Simulation summary

With rev-vdW-DF2, we obtain for chd adsorbed on Mo(110) precovered with 5.3 Br per nm² (1.12 nm² cell, chd: 1,3-cyclohexadiene) (remark: the layer rearranges into a higher form than its reference, and a lower one may exist) a smallest bond length between C of the adsorbate and Mo of the surface of 2.22 Å, a smallest bond length between H of the adsorbate and Mo of the surface of 1.95 Å, a longest C–C bond in the adsorbed species of 1.53 Å and a d_C–H of the adsorbed species of 1.17 Å.